Computed values

| formula | symmetry | system | theory | mean distance to the closest neighbouring atom [Å] | height difference between the highest and lowest nuclei in the film [Å] | shortest nearest-neighbor distance [Å] |
|---|---|---|---|---|---|---|
| Pd3V2(100) surface | Cmcm | 13.5 Å slab | r2SCAN | 2.634 | 12.42 | 2.616 |